* Li4(I2)(TeO3)2 [P2_1/c]: r²SCAN+rVV10 calculated band-gap energy 0.8 eV